First-principles data

At the r2SCAN level, α-lead fluoride shows an εs of 40.0. In experiments on PbF2 (cubic, Fm-3m), the static permittivity is 29.3 (temperature doubtful, printed as about 20 K).
At the PBEsol level, Al3GaAs4 (space group P-43m, no. 215) (-1.5% biaxial strain in the (111) plane) (remark: doubtful) shows an εs of 12.3.
According to PBE, MgZnO2 (space group P3m1, no. 156) (-1% biaxial strain in the (10-10) plane) has an εs of 7.7.
At the PBEsol level, strontium gallium tantalate (space group Fm-3m, no. 225) shows an εs of 35.0. Measurements on Sr2GaTaO6 (complex perovskite) find a static permittivity of 27 (at microwave frequency).
According to LDA, BaCuTeF (space group P4/nmm, no. 129) (remark: doubtful) has an εs of 13.6.
At the PBE level, SiC (space group P3m1) (+1.5% biaxial strain in the (0001) plane, other dimensions held) shows an εs of 10.6. Experiment gives unstrained SiC (phase not stated) a static permittivity of 9.72 (single crystal, infrared Lorentz oscillator parameter).
At the PBEsol level, K2MgH4 (space group I4/mmm, no. 139) shows an εs of 7.7.
According to PBEsol, ScAl2N3 (space group Immm) has an εs of 34.9.